Compound & Space group & System & Theory & Remark & Electron work function [eV] \\
\hline
(11$\bar{2}$0)-oriented CoPt$_{2}$Ni surface & R$\bar{3}$m, no. 166 & 8.0 Å film & r2SCAN & - & 4.73 \\
(10$\bar{1}$0)-oriented ScPt$_{3}$Al$_{2}$ surface & P6$_{3}$/mmc, no. 194 & 3.7 Å film & HSE06 & - & 4.47 \\
(001)-oriented FeZn$_{2}$ surface & Cmcm, no. 63 & 12.6 Å film & PBEsol & - & 4.76 \\
Au8Sn & I4/mmm & (001) surface, 4.1 Å film & r2SCAN & - & 5.07 \\
(0001)-oriented Fe$_{4}$Co$_{3}$ surface & R$\bar{3}$m, no. 166 & 17.0 Å film & r2SCAN+rVV10 & - & 4.06 \\
(010)-oriented In$_{3}$AlN$_{3}$P surface & Cm, no. 8 & 3.6 Å film & LAK & - & 4.36 \\
ZrPd2In & - & (110) film, about 7 Å thick, with Pb for the outermost In & r2SCAN & - & 4.01 \\
(111)-oriented VW surface & Fd$\bar{3}$m, no. 227 & 14.1 Å film & AM05 & - & 3.29 \\
(11$\bar{2}$0)-oriented Au$_{2}$GeSb surface & R$\bar{3}$m, no. 166 & 5.9 Å film & LDA & - & 4.96 \\
(10$\bar{1}$0)-oriented Sc$_{6}$RhAs$_{2}$ surface & P$\bar{6}$2m, no. 189 & 12.7 Å film & HSE06 & - & 2.77 \\
Au8Ga2Sb & C2/m & (110) surface, 7.5 Å film & PBEsol & doubtful: the cells may differ in a second way, such as a distortion that only some of them made, so their differences needn't come from the stated change & 4.73 \\
(110)-oriented Au$_{3}$Sn$_{2}$Sb surface & C2/c, no. 15 & 13.1 Å film & MS-B86bl & - & 4.29 \\
CoS2Cl2 & C2/m & (001) surface, 13.9 Å film & r2SCAN+rVV10 & doubtful: a missing or small moment may come from starting with too little spin, or none & 6.04 \\
(110)-oriented TiPd surface & P4/mmm, no. 123 & 21.7 Å film & SCAN+rVV10 & - & 4.27 \\
Hf$_{2}$Mn$_{3}$Fe & - & (10$\bar{1}$0)-cut slab, about 12 Å thick (on the ordered crystal's own axes) & r2SCAN & doubtful & 3.77 \\
Nb$_{3}$WSe$_{8}$ & - & neutral Nb monovacancy ($\mathrm{V_{Nb}}$) (site 1 of 3) in a sheet, 36-atom cell & PBEsol & - & 5.37 \\
HfNb3C2N2 & Cm & (010) surface, 7.7 Å film & HSE06 & - & 4.05 \\
(10$\bar{1}$0)-oriented ScCu$_{3}$Ga$_{2}$ surface & P6$_{3}$/mmc, no. 194 & 7.2 Å film & SOGGA & - & 4.34 \\
(010)-oriented Ti$_{3}$MoCo$_{2}$Si$_{3}$ surface & Amm2, no. 38 & 5.4 Å film & r2SCAN+rVV10 & - & 3.97 \\
(100)-oriented InBi$_{3}$Te$_{4}$ surface & I4/mmm, no. 139 & 12.8 Å film & HSE06 & - & 4.14 \\
Na2LiCoH6 & - & (110) film, about 7 Å thick, with Cl for the outermost H & r2SCAN & doubtful: the cell's symmetry or starting geometry may have kept it from a lower structure & 3.95 \\
(010)-oriented CeIrSb surface & Pnma, no. 62 & 4.5 Å film & r2SCAN & - & 2.89 \\
TaNbWMo & - & (110)-cut slab, about 9 Å thick, with Ru for the outermost Mo & WC & - & 4.75 \\
(10$\bar{1}$0)-oriented LaCoZn surface & P$\bar{6}$2m, no. 189 & 6.1 Å film & r2SCAN & - & 2.64 \\
(001)-oriented Pd$_{8}$InSn$_{2}$ surface & Immm, no. 71 & 6.1 Å film & r2SCAN & - & 4.88 \\
Hf5TaFe4 & P4/mmm & (110) surface, 6.6 Å film & r2SCAN & doubtful & 4.48 \\
(110)-oriented Pt$_{2}$PdB surface & Cmcm, no. 63 & 9.7 Å film & mBEEF & - & 5.47 \\
VNiGe & Pnma & (001) surface, 3.5 Å film & OFR2 & - & 4.31 \\
(10$\bar{1}$0)-oriented LaScPt$_{2}$Ge$_{2}$ surface & P$\bar{3}$m1, no. 164 & 7.6 Å film & r2SCAN & - & 4.63 \\
RuNi3Al4 & P4/mmm & (110) surface, 8.3 Å film & PBEsol & - & 4.85 \\
(11$\bar{2}$0)-oriented La$_{5}$NS$_{4}$ surface & R$\bar{3}$m, no. 166 & 6.0 Å film & r2SCAN & - & 2.16 \\
(010)-oriented Ti$_{5}$Sb surface & Cmmm, no. 65 & 6.5 Å film & LDA & - & 3.97 \\